- Zn4Cd2SnO8 (zinc cadmium tin oxide) (space group I4/mmm, no. 139): SevenNet-l3i5 (machine-learned potential) largest normal-mode wavenumber at the simulation cell's Brillouin-zone center 540.0 cm⁻¹